DFT results

According to DFT-r2SCAN, an O atom (bonded to 1 In, 1 Ga and 2 Zn at 1.86 to 2.20 Å) (the higher in coupling of 2 such) in amorphous phase of In-Ga-Zn-O with 2:1:3 cation stoichiometry (defect-free, melt-quenched sample 2) (remark: such values missed their lab check; a learned potential made the glass) has a ¹⁷O quadrupole coupling C_Q (eQV_zz/h) of 2.60 MHz and an asymmetry ηQ of the quadrupole coupling tensor of 0.77.

At the HSE06 on r2SCAN geometries level, an O atom (bonded to 4 In; 3.58 Å from the defect) at an O vacancy holding one H (charge +1; as H on metal; the missing O was bonded to 3 In; nearest metals In at 2.3 Å, In at 2.7 Å, In at 2.8 Å, In at 2.8 Å and In at 3.6 Å) in amorphous In2O3 (remark: such values missed their lab check; a learned potential made the glass) shows a ¹⁷O quadrupole coupling C_Q (eQV_zz/h) of -2.18 MHz.

At the DFT-r2SCAN level, an O atom (bonded to 2 Ga and 1 Zn at 1.84 to 2.00 Å) in amorphous phase of In-Ga-Zn-O with 1:3:2 cation stoichiometry (defect-free, melt-quenched sample 4) (remark: such values missed their lab check; a learned potential made the glass) shows a ¹⁷O quadrupole coupling C_Q (eQV_zz/h) of 5.86 MHz and an asymmetry ηQ of the quadrupole coupling tensor of 0.41.

At the DFT-r2SCAN level, an O atom (bonded to 1 In, 1 Ga and 1 Zn at 1.82 to 2.09 Å) in amorphous phase of In-Ga-Zn-O with 2:2:1 cation stoichiometry (defect-free, melt-quenched sample 5) (remark: such values missed their lab check; a learned potential made the glass) shows a ¹⁷O quadrupole coupling C_Q (eQV_zz/h) of 5.09 MHz and an asymmetry ηQ of the quadrupole coupling tensor of 0.29.